1. BaMg<sub>2</sub>PbSb (Pmm2): vdW-DF-C09 (remark: doubtful: it includes the strain energy of another functional's geometry) ΔE<sub>mix</sub> vs. P4/nmm BaMg<sub>2</sub>Pb<sub>2</sub> and P4/nmm BaMg<sub>2</sub>Sb<sub>2</sub> -11.36 meV/atom